Computed values

PBE predicts that GaScN2 [C2/m] has a mean distance from the Ga site to its 6 nearest neighbours of 2.188 Å.